DFT results

Ba₂NpO₂(PO₄)₂ (space group C2/m, #12); r2SCAN+U; μ_Np 0.80 μB
CsCaCrCl₆ (space group P312, #149); r2SCAN+U+rVV10; μ_Cr 2.75 μB
Eu₅Mn₂O₁₂ (space group C2/m, #12); r²SCAN; μ_Mn 2.47 μB
Ba₈RhCu₂ (space group C2/m, #12); r2SCAN+rVV10; μ_Rh 0.06 μB
Cu₃NiCr₈Se₁₆ (space group R3m, #160); r²SCAN; μ_Ni -1.16 μB
Ti3Ge (space group Pm-3n); r²SCAN; μ_Ti 0.37 μB; μ_Ge -0.04 μB
AgOsCl2F6 (space group Cmmm); r2SCAN+rVV10; μ_Os 1.40 μB
MnCo₃C (space group Pm-3m, #221); r²SCAN; μ_Mn 3.89 μB; μ_Co 1.28 μB
MnFe5Ni6 (space group Cmmm); r²SCAN; μ_Mn 3.52 μB
U₂Pu₃NbN₆ (space group C2/m, #12); r²SCAN; μ_U -0.88 μB; μ_Nb -0.38 μB
Ag₃Pb₄F₁₂ (space group Im-3, #204); r²SCAN; μ_Ag 0.19 μB; μ_F 0.03 μB
BaSr₂CaRh (space group P4/mmm, #123); r²SCAN; μ_Ba 0.23 μB; μ_Rh 0.17 μB